Calculated properties

Y3Mg3CuGa2 in P-62m, no. 189 was studied in r2SCAN, where its per-atom electron population of the occupied Y(4d) states equals 2.2, its centre of gravity of the occupied Y 4d states with respect to the Fermi energy equals -1.46 eV, its per-atom electron population of the occupied Cu(3d) states equals 9.8, its centre of gravity of the occupied Cu 3d states with respect to the Fermi energy equals -3.01 eV, its per-atom electron population of the occupied Ga(4s) states equals 1.3 and its centre of gravity of the occupied Ga 4s states with respect to the Fermi energy equals -6.12 eV.